We ran DFT (PBEsol) on perovskite (BaZrO₃)_8 containing 1 Zr-site Sc and 1 O-site F (min-energy config. found, stress = 0, SG Pm, axes a_pc ≤ b_pc ≤ c_pc) (remark: not checked against measurements; its symmetry isn't settled; includes local shifts around the defects) and found that its mean Zr polar displacement along the a axis is 0.001 Å, its mean polar off-centring of zirconium along the b axis is 0.025 Å and its average c-axis polar displacement of zirconium atoms is 0.000 Å.